1. surface reaction MoO₂(C₂H₅)F* + H* ⟶ MoO₂F* + C₂H₆* on the Mo(110) slab: harmonic transition-state theory on r²SCAN+rVV10//rev-vdW-DF2 (remark: the same calculation in rev-vdW-DF2 missed its lab check on barriers; the saddle is only one stage's, and another may be higher; DFT didn't follow the whole path) log10 of the forward rate constant in site⁻¹ s⁻¹ at 200 °C and unit coverages 4.7, log10 of the forward rate constant in site⁻¹ s⁻¹ at 300 °C and unit coverages 6.3, log10 of the forward rate constant in site⁻¹ s⁻¹ at 400 °C and unit coverages 7.4, log10 of the reverse rate coefficient in s⁻¹ per surface site at 300 °C, for unit coverages of the reacting species 8.0